{"formula": "W5As4", "sg": "I4/m", "xc": "PET-MAD-S 1.6 (machine-learned potential)", "Voigt–Reuss–Hill shear modulus [GPa]": 86.70, "polycrystalline Young's modulus (Hill) [GPa]": 222.1, "elastic tensor component C11 [GPa]": 269.6, "elastic tensor component C12 [GPa]": 132.3, "elastic tensor component C13 [GPa]": 110.2, "elastic tensor component C33 [GPa]": 274.2}
{"formula": "MgHg2ZnTe4", "sg": "R3m", "xc": "PET-MAD-S 1.6 (machine-learned potential)", "Voigt–Reuss–Hill shear modulus [GPa]": 13.80, "polycrystalline Young's modulus (Hill) [GPa]": 37.11, "elastic tensor component C11 [GPa]": 61.74, "elastic tensor component C12 [GPa]": 30.23, "elastic tensor component C13 [GPa]": 25.58, "elastic tensor component C33 [GPa]": 71.70}
{"formula": "Mg2AgInSe4", "sg": "I-42m", "xc": "DFT (PBEsol)", "Voigt–Reuss–Hill shear modulus [GPa]": 14.20, "polycrystalline Young's modulus (Hill) [GPa]": 38.92, "elastic tensor component C11 [GPa]": 62.26, "elastic tensor component C12 [GPa]": 46.03}
{"formula": "Mo1 Ni4 Si6 W1", "sg": "Pm, monoclinic", "xc": "PET-OMat-S (machine-learned potential)", "Voigt–Reuss–Hill shear modulus [GPa]": 93.26, "polycrystalline Young's modulus (Hill) [GPa]": 238.6, "maximum zone-centre vibrational frequency of the computational cell [cm-1]": 438.6, "energy of mixing ΔE_mix (reference states: MoNi2Si3 and WNi2Si3, both in space group Pmc21) [meV/atom]": -0.359, "Poisson's ratio (Voigt–Reuss–Hill average)": 0.279, "polycrystalline P-wave velocity [km s⁻¹]": 6.476}
{"formula": "Al6 Ga4 P5 Sb5", "sg": "Cm, monoclinic", "xc": "MACE-MPA-0 (machine-learned potential)", "Voigt–Reuss–Hill shear modulus [GPa]": 31.15, "polycrystalline Young's modulus (Hill) [GPa]": 80.36, "Poisson's ratio (Voigt–Reuss–Hill average)": 0.290, "empirical-model Hv [GPa]": 4.703}
{"formula": "Fe3Pt2Ni", "sg": "C2/m", "xc": "PET-OMat-S (machine-learned potential)", "Voigt–Reuss–Hill shear modulus [GPa]": 79.74, "polycrystalline Young's modulus (Hill) [GPa]": 208.4, "Poisson's ratio (Voigt–Reuss–Hill average)": 0.307, "polycrystalline P-wave velocity [km s⁻¹]": 4.711, "isotropic aggregate VS [km s⁻¹]": 2.487, "θD from elastic constants [K]": 350.0}
{"formula": "La1 Pd1 Si1", "sg": "I41md, tetragonal", "xc": "PET-OMAD-S (machine-learned potential)", "Voigt–Reuss–Hill shear modulus [GPa]": 19.35, "polycrystalline Young's modulus (Hill) [GPa]": 54.38, "elastic tensor component C11 [GPa]": 110.9, "elastic tensor component C12 [GPa]": 76.87, "elastic tensor component C13 [GPa]": 90.65, "elastic tensor component C33 [GPa]": 132.8}
{"formula": "Sn1 V4 W1", "sg": "Cmmm, orthorhombic", "xc": "PET-MAD-S 1.6 (machine-learned potential)", "Voigt–Reuss–Hill shear modulus [GPa]": 73.21, "polycrystalline Young's modulus (Hill) [GPa]": 194.9, "maximum zone-centre vibrational frequency of the computational cell [cm-1]": 304.8, "energy of mixing ΔE_mix (reference states: V5Sn and W5Sn, both in space group Cmmm) [meV/atom]": 37.23, "Poisson's ratio (Voigt–Reuss–Hill average)": 0.331, "polycrystalline P-wave velocity [km s⁻¹]": 5.571}
{"formula": "Au1 Hf2 N1 Zr1", "sg": "P4/mmm, tetragonal", "xc": "PET-OMat-S (machine-learned potential)", "Voigt–Reuss–Hill shear modulus [GPa]": 71.35, "polycrystalline Young's modulus (Hill) [GPa]": 187.4, "energy of mixing ΔE_mix (reference states: Hf3AuN and Zr3AuN, both in space group Pm-3m) [meV/atom]": -2.204, "Poisson's ratio (Voigt–Reuss–Hill average)": 0.314, "polycrystalline P-wave velocity [km s⁻¹]": 4.553, "isotropic aggregate VS [km s⁻¹]": 2.373}
{"formula": "Ag1 Pt2 S3", "sg": "P-3m1, trigonal", "xc": "DFT (PBEsol)", "Voigt–Reuss–Hill shear modulus [GPa]": 25.15, "polycrystalline Young's modulus (Hill) [GPa]": 67.95, "elastic tensor component C11 [GPa]": 143.3, "elastic tensor component C12 [GPa]": 62.96, "elastic tensor component C13 [GPa]": 54.21, "elastic tensor component C33 [GPa]": 84.19}
{"formula": "Ba1 O3 Pd1", "sg": "C2/m, monoclinic", "xc": "MACE-MPA-0+D3(BJ) (machine-learned potential)", "Voigt–Reuss–Hill shear modulus [GPa]": 27.29, "polycrystalline Young's modulus (Hill) [GPa]": 72.37, "Poisson's ratio (Voigt–Reuss–Hill average)": 0.326, "polycrystalline P-wave velocity [km s⁻¹]": 4.055, "isotropic aggregate VS [km s⁻¹]": 2.061, "θD from elastic constants [K]": 278.4}
{"formula": "Al3 Cu2 Pt1 Zr3", "sg": "P-62m, hexagonal", "xc": "EAM (force field)", "remark": "doubtful: it relaxed to a cell whose proportions differ from the given one's by over 8%", "Voigt–Reuss–Hill shear modulus [GPa]": 20.88, "polycrystalline Young's modulus (Hill) [GPa]": 58.98, "elastic tensor component C11 [GPa]": 142.6, "elastic tensor component C12 [GPa]": 108.9, "elastic tensor component C13 [GPa]": 100.4, "elastic tensor component C33 [GPa]": 117.1}
{"formula": "Cs1 F1 Sr1 Te1", "sg": "P4/nmm, tetragonal", "xc": "DFT (LDA)", "Voigt–Reuss–Hill shear modulus [GPa]": 15.70, "polycrystalline Young's modulus (Hill) [GPa]": 40.99, "elastic tensor component C11 [GPa]": 49.20, "elastic tensor component C12 [GPa]": 28.59, "elastic tensor component C13 [GPa]": 22.95, "elastic tensor component C33 [GPa]": 71.05}
{"formula": "Al2 In1 Zn2", "sg": "I4/mmm, tetragonal", "xc": "PET-OMat-S (machine-learned potential)", "Voigt–Reuss–Hill shear modulus [GPa]": 15.85, "polycrystalline Young's modulus (Hill) [GPa]": 43.41, "elastic tensor component C11 [GPa]": 74.32, "elastic tensor component C12 [GPa]": 56.53, "elastic tensor component C13 [GPa]": 31.37, "elastic tensor component C33 [GPa]": 112.6}
{"formula": "Pb6 S5 Te1", "sg": "P2/m, monoclinic", "xc": "DFT (PBEsol)", "Voigt–Reuss–Hill shear modulus [GPa]": 31.09, "polycrystalline Young's modulus (Hill) [GPa]": 78.84, "Poisson's ratio (Voigt–Reuss–Hill average)": 0.268, "polycrystalline P-wave velocity [km s⁻¹]": 3.529, "isotropic aggregate VS [km s⁻¹]": 1.988, "θD from elastic constants [K]": 219.7}
{"formula": "Y5MoWS12", "sg": "C2", "xc": "PET-OMat-S (machine-learned potential)", "Voigt–Reuss–Hill shear modulus [GPa]": 26.35, "polycrystalline Young's modulus (Hill) [GPa]": 70.79, "maximum zone-centre vibrational frequency of the computational cell [cm-1]": 449.5, "energy of mixing ΔE_mix (reference states: Y5Mo2S12 and Y5W2S12, both in space group C2/m) [meV/atom]": -1.440, "Poisson's ratio (Voigt–Reuss–Hill average)": 0.343, "polycrystalline P-wave velocity [km s⁻¹]": 5.104}